Simulation summary

Crystal	Space group	Method	C13 [GPa]	C33 [GPa]	C44 [GPa]	ν_VRH	Isotropic aggregate VP [km s⁻¹]	Transverse sound velocity vt of the polycrystalline aggregate [km s⁻¹]
CsIrS2	R3m	GGA-PBEsol	41.08	109.9	32.11	0.272	4.250	2.377